Simulation summary

Crystal; Symmetry; Case; Functional; Remark; Result
LiH₂I; P2₁/m; -; rev-vdW-DF2; -; "shear modulus (Hill average) 4.66 GPa; Young's modulus (Hill average) 11.69 GPa; Poisson's ratio (Hill average) 0.253"
Sn₄TeS₇; P3m1; biaxially strained by +3% in the (0001) plane; r2SCAN+rVV10; -; theoretical smallest direct gap 1.244 eV
Ga₂AgS₃Cl; Cm; -; DFT-HSE06; -; theoretical band gap 2.63 eV
RuTiSi; Pnma; -; WC; doubtful: it includes the strain energy of another functional's geometry; formation energy -0.83 eV per atom